Calculated properties

Compound & Symmetry & System & Method & Result \\
\hline
Bi$_2$PTe$_3$IBr$_2$ & P31m & - & rev-vdW-DF2 & formation energy from the elements -0.32 eV atom⁻¹ \\
Li2Cd5SiTe8 & I-4m2 & - & r²SCAN+rVV10 & shear modulus 11 GPa; elastic modulus 30 GPa \\
LiMoO$_2$ & P-1 & temperature: 900, bands: hse06, carriers: electrons, doping: 19 & phonons at Γ and the response to a field (r²SCAN) & DC dielectric constant specified in the AMSET settings 18.4; effective POP energy 67 meV \\
K2BaS2 & P-3m1 & (0001) surface & r2SCAN & surface energy γ 0.15 J/m^2 \\